Computed values

1. amorphous InGaZnO₄, O atom (bonded to 1 In, 1 Ga and 2 Zn; 3.32 Å from the defect) at an O vacancy holding one H (charge -1; as H on metal; the missing O was bonded to 1 In, 1 Ga and 1 Zn; nearest metals Ga at 1.8 Å, Zn at 2.1 Å, In at 2.6 Å, Zn at 2.7 Å and Zn at 3.3 Å): r2SCAN (remark: not checked against measurements; a learned potential made the glass; it may ionize in a larger cell; metals trap two of the electrons, and in HSE06 such forms are almost never as stable as charge +1; includes a lasting rearrangement of the glass; without the cell's charged background, about 0.2 eV higher per unit of positive charge; with the core hole its sign may differ) O 1s binding energy shift without final-state effects, relative to the O average in the defect-free film 0.09 eV, initial-state O 1s core-level binding energy shift relative to the same atom in the defect-free structure 0.30 eV
2. amorphous InGaZnO_x (In/Ga/Zn molar ratio 4/1/1), O atom (bonded to 1 In and 2 Ga at 1.88 to 2.30 Å), no defects, quench #1: r2SCAN (remark: such values missed their lab check; a learned potential made the glass) ¹⁷O QCC (C_Q) 3.99 MHz, quadrupole asymmetry parameter η 0.38
3. pristine (100) surface of TiN, reaction [C2F3O2]* + Ru(tmm)(CO)3 → [C2F3O2]Ru(tmm)(CO)2* + CO (Ru(tmm)(CO)3 = tricarbonyl(trimethylenemethane)ruthenium) at a full inhibitor layer of CF3COOH (bound by CF3COOH → C2O2F3* + ½ H2; 5.6 per nm²), less one molecule per cell,, lateral cell area: 1.78 nm²: rev-vdW-DF2//r2SCAN+rVV10 (remark: not checked against measurements; from a constrained structure, not a true saddle; its electronic state is in doubt) ETS − EIS, with the adsorbed state as initial state (IS) 5.57 eV
4. sublimation Sn2(OiPr)2Cl2(s) → Sn2(OiPr)2Cl2(g), molecular solid, P21/c, 2 f.u. per primitive cell: r2SCAN+rVV10//rev-vdW-DF2 (remark: the same calculation in rev-vdW-DF2 missed its lab check on differences between like compounds; the molecule's bonding changes as it leaves the crystal) electronic sublimation energy (no vibrational corrections) 142.0 kJ mol⁻¹, enthalpy of sublimation at 298 K 137.4 kJ mol⁻¹
5. ZnO, V_{Zn}, net spin moment: 2 μB for charge 0, 1 μB for charge -1: HISS (remark: such values missed their lab check) vertical luminescence energy for conduction-band electron capture, initial defect charge 0 1.11 eV, vertical excitation energy from the defect level to the CBM, initial charge state -1 3.10 eV, vertical luminescence energy for valence-band hole capture, initial defect charge -1 0.36 eV, E_abs for hole photoemission to the valence band from q = 0 (vertical) 2.35 eV
6. Ir (Fm3̄m, No. 225), freestanding (111) thin film (t = 1.11 nm), slab of 5 atomic layers, ordered Cl adlayer (7.8 atoms/nm²) on the top surface, 300 K, transport along [101̄]: PBEsol + non-self-consistent spin-orbit coupling on rescaled r2SCAN geometries (remark: not checked against measurements; the adsorbed atoms are so close that they probably repel and overlap) ballistic conductance per unit width at E − EF = -0.2 eV 19.2 G₀/nm, ballistic conductance per unit width at E − EF = -0.1 eV 19.4 G₀/nm, ballistic conductance per unit width at E − EF = +0.1 eV 18.4 G₀/nm, ballistic conductance per unit width at E − EF = +0.2 eV 18.3 G₀/nm
7. bare Pt(111), one impact of a neutral 4 eV Xe atom, incident at 45° from the normal, on a line that passes 1.84 Å from Pt at the top and 1.91 Å from Pt at the top, slab at 0 K, depths below the host's highest atom, negative above it: r2SCAN molecular dynamics (remark: one trajectory, not a mean) projectile kinetic energy at 1.3 fs 4.06 eV, projectile kinetic energy at 27.2 fs 4.09 eV, projectile kinetic energy at 53.7 fs 4.11 eV, projectile kinetic energy at 80.2 fs 4.01 eV, projectile kinetic energy at 107.4 fs 3.61 eV, projectile kinetic energy at 136.7 fs 2.52 eV
8. gaseous WOF, name: fluorooxotungsten: ωB97M-V//ωB97X-D3(BJ) (remark: a ground state's spin is unsure) energy of the relaxed anion relative to the anion at the neutral geometry -0.06 eV
9. intact H₂ molecule in the interstitial space of amorphous In–Ga–Zn oxide (In/Ga/Zn = 4/2/3), electron chemical potential at the CBM, H₂ gas reservoir: HISS (remark: a learned potential made the glass; not checked against measurements) site-to-site scatter (one standard deviation) of formation energies beside voids, with H₂ remaining whole in charge state 0 0.08 eV
10. a Ga dangling bond (backed by three N) near the interface of SiO2 on the polar faces of Al0.25Ga0.75N, 0.6 Å into the Al0.25Ga0.75N from interface 1, the metal face, (0001), of Al0.25Ga0.75N against SiO2, total charge +1, reaction: Ga-H + H on an anion → bare Ga + H2: r2SCAN (remark: one path at one site in one model; the reactants have a lower arrangement; only H's modes are counted, with one too many at the saddle; not checked against measurements) ΔZPE of the forward barrier for H -0.110 eV, zero-point energy correction to the forward activation energy, with deuterium -0.078 eV, zero-point correction to the reverse barrier with hydrogen -0.012 eV, zero-point correction to the reverse barrier with deuterium -0.008 eV, ZPE correction to the reaction energy (H) -0.098 eV, reaction ZPE change, products minus reactants, with D -0.070 eV
11. second transition state in the aqueous cleavage of the Si-O bond of SiF2-O in the ring SiF2O(SiH2O)2 (a cluster model of strained SiO2) by HF, 3 further explicit waters, etchant at 1 mol/L, associative path; at this point: Si-O breaks and H transfer: ωB97M-V/SMD//B3LYP-D4 Wiberg bond order between the central Si and the leaving O 0.25, intrinsic atomic orbital (IAO) charge on the Si center 2.07 e, q_IAO(leaving O) -0.88 e
12. ZnSe, Co_{Zn}: DD-RSH-CAM closest cobalt–selenium distance, charge state 0 2.48 Å, Co off-site displacement, q = 0 0.02 Å
13. rutile TiO₂ supercell (16 formula units) containing 1 oxygen vacancy and 2 Al substituting for Ti, energetically preferred among sampled configurations, (110) thin film coherent with RuO₂, Cm structure, axes a ≤ b of the rutile parent cell: PBEsol (remark: not checked against measurements; the rutile cell can't hold a distortion that may lower it; for one orientation of the dopants; the cell is polar, so this may be a frozen ferroelectric's response; undoped rutile TiO2 comes out much too soft; includes local shifts around the defects) ionic polarization calculated from formal charges 23.2 μC/cm2
14. wurtzite AlN (P63mc), vacancy of Al, in its lowest form at each charge: HSE06 (remark: not checked against measurements) relaxation volume for q = -3, EF at the VBM 7.1 Å³, defect relaxation volume in charge state -3 at EF = E_CBM -13.9 Å³, slope of defect formation energy vs. (001) biaxial tensile strain, charge state -3, Fermi level at VBM -529 meV/%, formation energy change per unit tensile strain under [100] uniaxial stress, q = -3, EF at the valence band maximum -188 meV/%
15. 5-atom antimony nucleus on the clean monoclinic HfO₂(1̄11) surface, most favorable lying-down configuration: r2SCAN+rVV10 r_min(Sb-Sb) within the cluster 2.70 Å, minimum distance to surface O atoms 2.04 Å, total Bader charge of the cluster 0.17 e, net spin magnetization of the cluster by Hirshfeld partitioning 0.8 Bohr magnetons, adhesion energy relative to the free cluster frozen in its supported geometry (positive = bound) 2.59 eV
16. polar orthorhombic (Pca21) ZrO2 with Si on 6.25% of the cation sites, (001) film at -2% biaxial strain, one quasi-random Zr30Si2O64 cell, uniform polarization reversal with oxygen crossing the cation planes, through Pbcm: LDA (remark: the same calculation in r2SCAN+rVV10 missed its lab check; real films switch at far lower fields) intrinsic switching field from the maximum slope of the energy path, forward 15.9 MV/cm, intrinsic coercive field for backward switching, from the steepest slope of the energy path 15.5 MV/cm
17. process Al(Me-amd)(C₂H₅)₂_ad → Al(Me-amd)(C₂H₅)_ad + C₂H₅_ad on the Al/Co-terminated CoAl(110) slab, Me-amd: N,N'-dimethylacetamidinate: rev-vdW-DF2 (remark: this method puts whole depositions too far uphill) energy of reaction with all species adsorbed separately -0.46 eV
18. zincblende AlN with 25% In cation substitution, unstressed, disorder represented by a single Al₃₆In₁₂N₄₈ quasirandom cell: r2SCAN+rVV10 average Bader charge of Al 2.49 e, average Bader charge of In 1.52 e, average Bader charge of N -2.25 e
19. H interstitial in an amorphous In-Ga mixed oxide (In:Ga = 1:5 by moles of metal), mean across samples: HISS + transition-state theory with r2SCAN prefactors (remark: a learned potential made the glass; the activation energy is too high, to judge by measurements) activation energy Ea for diffusion of the defect with charge +1 between 100 and 400 °C 1.46 eV
20. the reaction Me-amd* → CH3NC(CH2)NCH3* + H* on Ru(10-11), Me-amd: N,N'-dimethylacetamidinate: rev-vdW-DF2 (remark: this method missed its lab check) activation barrier relative to the adsorbed reactant 0.63 eV
21. cubic diamond (C), Cl_{C}, 1E20 defects/cc, defect charge +1, free-carrier scattering off: PBEsol (partly with r2SCAN force constants) + T-matrix and Boltzmann transport (remark: the same calculation in r2SCAN missed its lab check on dopants that give free carriers; from a small supercell, whose images affect the defect strongly; the force constants are rough) κL (300 K, boundary MFP 20 nm) 57.5 W m⁻¹ K⁻¹, κL (300 K, boundary MFP 100 nm) 132 W m⁻¹ K⁻¹, κL (300 K, boundary MFP 1000 nm) 226 W m⁻¹ K⁻¹
22. cassiterite (SnO₂), Sb_{Sn}, in the q = +1 charge state: HSE06 Sb-O bond length (4 nearest O atoms) 1.99 Å, spring constant along the Sb–O axis for each of the 4 nearest O atoms 10.4 eV/Å², d(Sb–O) for the 5th–6th nearest O atoms 1.99 Å, bond-stretching force constant k between Sb and its 5th through 6th closest O atoms 9.6 eV/Å²
23. initially bare (110) surface of rutile TiO₂ after exchanging 3.5 oxygen atoms per square nanometer for 2 chlorine atoms apiece, lateral cell area of 1.15 nm²: RPBE//r2SCAN+rVV10 (remark: sensitive to the slab's thickness) shift of the vacuum level from the unmodified surface, relative to the potential deep in the slab 1.11 eV
24. H/Si(100)-(2×1) (1 ML, one H per dimer atom), Cl atom (in Cl2P; bonded to P; one of 2 alike) of reacted PCl3 (split into Cl2P (on Si) and Cl (on Si)), at a coverage of 0.85/nm²: r2SCAN ΔSCF on r2SCAN+rVV10 geometries (remark: its lab check passed, but had no case like this; other products may be lower) Cl 2p3/2 XPS binding energy referred to the vacuum level of the surface before adsorption and calibrated to a single measured peak 204.16 eV